{"formula": "Ga_Si point defect close to the interface of amorphous SiO2 on amorphous InGaZnO4", "case": "5.7 Å into the amorphous SiO2 from interface 1, at a site bonded to 4 O", "xc": "DFT-HSE06", "remark": "one site in one model; involves a charge at which the stack's own anions bond to each other; this method missed its lab check", "(+1/0) charge transition level above the VBM of amorphous InGaZnO4 [eV]": 0.04, "E_c − E(+1/0), amorphous InGaZnO4 [eV]": 2.58, "(+1/0) charge transition level above the VBM of amorphous SiO2 [eV]": 0.80, "E_c − E(+1/0), amorphous SiO2 [eV]": 6.67}
{"formula": "C_O point defect close to the interface of amorphous Al2O3 on amorphous InGaZnO4", "case": "1.2 Å into the amorphous InGaZnO4 from interface 1", "xc": "HISS", "remark": "one site in one model; one charge is only metastable; a nearby site is lower; a lower state of another sort isn't counted; includes a wider rearrangement of the stack; an unsure charge correction; its depth differs with its charge; the same calculation in HSE06 missed its lab check", "(+6/+5) charge transition level above the VBM of amorphous InGaZnO4 [eV]": 5.00}
{"formula": "an O vacancy with 2 Al in place of 2 Hf beside it near the interface of amorphous HfO2 on amorphous InGaZnO4", "case": "0.0 Å into the amorphous HfO2 from interface 1", "xc": "DFT-HSE06", "remark": "one site in one model; a metastable level; the glass itself may hold the carrier; the defect moves or rebonds away from this site; includes a wider rearrangement of the stack; an unsure charge correction; this method missed its lab check", "(+1/0) charge transition level above the VBM of amorphous InGaZnO4 [eV]": 0.67}